{"formula": "CdSnN2", "sg": "R3m", "xc": "PET-OMAD-S (machine-learned potential)", "isotropic shear modulus μ (Hill approximation) [GPa]": 38.55, "Young's modulus E in the Hill approximation [GPa]": 104.1, "C11 [GPa]": 176.3, "C12 [GPa]": 89.81, "C13 [GPa]": 77.43, "C33 [GPa]": 201.3}
{"formula": "CuSn3O4", "sg": "P4mm, #99", "xc": "PBE+D3(BJ)", "ρ [g/cm³]": 6.132, "nearest-neighbor distance averaged over all atoms [Å]": 2.135, "cell parameter a [Å]": 3.845, "cell parameter along the c axis [Å]": 8.862, "⟨d⟩ from the Cu site to its 4 NNs [Å]": 1.955}